First-principles data

We ran HSE06@PBE on WMo3S7Te (space group P3m1) and found that its computed energy gap is 0.85 eV.